{"compound": "In-Ga-O in the amorphous phase (In:Ga at. ratio 1:2)", "system": "O atom (neighbours Ga at 1.85 Å (which has 4 O), Ga at 1.89 Å (4 O), Ga at 1.99 Å (4 O); 2.43 Å from the defect) at an O vacancy holding one H (charge 0; as H on metal; the missing O was bonded to 3 Ga; nearest metals Ga at 1.6 Å, Ga at 1.9 Å, Ga at 2.3 Å, In at 3.3 Å and In at 3.7 Å)", "method": "r2SCAN meta-GGA", "remark": "a learned potential made the glass; it may ionize in a larger cell; this form is never the stable one in HSE06", "net s spin on the atom (in its PAW sphere) [electrons]": 0.010, "net p spin on the atom (in its PAW sphere) [electrons]": 0.035}
{"compound": "amorphous In-Ga-Zn oxide (In:Ga:Zn = 2:1:3)", "system": "In atom (neighbours O at 2.15, 2.16, 2.19 and 2.44 Å; nearest metal Zn at 3.03 Å; 1.8 Å from the defect) with the most spin in its sphere at an O vacancy with one H 3.0 Å away (charge 0; as H on metal; the missing O was bonded to 2 In and 2 Zn; the metals nearest to the vacant site are In at 1.8 Å, Zn at 2.1 Å, Zn at 2.1 Å, Zn at 2.5 Å and Zn at 3.4 Å)", "method": "HSE06 on r2SCAN geometries", "remark": "a learned potential made the glass; the structure isn't a minimum in HSE06; this form is never the stable one in HSE06", "net s spin on the atom (in its PAW sphere) [electrons]": 0.116, "net p spin on the atom (in its PAW sphere) [electrons]": 0.067, "net d spin on the atom (in its PAW sphere) [electrons]": 0.007}
{"compound": "amorphous InGaZnO4 cooled from the melt at 3 K/ps", "system": "In atom (neighbours O at 2.07, 2.15, 2.18, 2.19, 2.22 and 2.24 Å; nearest metal Zn at 3.02 Å; 3.31 Å from the defect) at an O vacancy with one H 4.1 Å away (charge 0; as H on metal; the missing O was bonded to 1 In, 1 Ga and 1 Zn; the metals nearest to the vacant site are In at 2.2 Å, Zn at 2.3 Å, In at 2.5 Å, Zn at 2.5 Å and Zn at 3.2 Å)", "method": "HSE06 on r2SCAN geometries", "remark": "a learned potential made the glass; the structure isn't a minimum in HSE06; it may ionize in a larger cell; this form is never the stable one in HSE06", "net s spin on the atom (in its PAW sphere) [electrons]": 0.006, "net p spin on the atom (in its PAW sphere) [electrons]": 0.002, "net d spin on the atom (in its PAW sphere) [electrons]": 0.000}
{"compound": "amorphous mixed oxide of indium, gallium and zinc in the atomic proportions 2:3:1", "system": "Ga atom (neighbours O at 1.86, 1.89, 1.93 and 2.17 Å; H at 1.65 Å; nearest metal Ga at 3.16 Å; 1.65 Å from the defect) at an O vacancy holding one H (charge 0; as H on metal; the missing O was bonded to 2 In and 2 Ga; nearest metals Ga at 2.0 Å, Ga at 2.0 Å, In at 2.5 Å, In at 2.5 Å and In at 3.5 Å)", "method": "LAK on r2SCAN geometries", "remark": "a learned potential made the glass; this form is never the stable one in HSE06", "net s spin on the atom (in its PAW sphere) [electrons]": 0.016, "net p spin on the atom (in its PAW sphere) [electrons]": 0.020, "net d spin on the atom (in its PAW sphere) [electrons]": 0.003}